DFT results

Formula; Method; Remark; Adsorption energy at the step foot, relative to the free atom (negative = bound) [eV]
one adsorbed Rh atom at a B-type step (triangular microfacet) of Rh(111) with an alternating Rh–Mg step edge; GGA-PBEsol; "the same calculation in r2SCAN+rVV10 missed its lab check on metal adatoms; the adatom is metastable, as it's lower once it enters or rearranges the surface; the added element's arrangement is assumed"; -5.881
single Au adatom at a close-packed step of Cu(100); GGA-PBEsol; the same calculation in r2SCAN+rVV10 missed its lab check on metal adatoms; -4.022
isolated Ir adatom at an Sb-alloyed A-type step edge on Ir(111) (Sb in alternate edge sites); RPBE; "the same calculation in r2SCAN+rVV10 missed its lab check on metal adatoms; the adatom is metastable, as it's lower once it enters or rearranges the surface; the added element's arrangement is assumed"; -5.686